{"compound": "underdense amorphous InGaZnO4 of density 5.53 g/cm³", "system": "Ga atom (bonded to 4 O; 3.58 Å from the defect) at an O vacancy holding one H (charge +1; as H on metal; the missing O was bonded to 1 Ga and 3 Zn; nearest metals Ga at 1.9 Å, Zn at 2.1 Å, Zn at 2.7 Å, Zn at 3.3 Å and Zn at 3.4 Å)", "method": "HSE06 on r2SCAN geometries", "remark": "such values missed their lab check; a learned potential made the glass", "⁷¹Ga quadrupole coupling constant (C_Q) [MHz]": 12.5}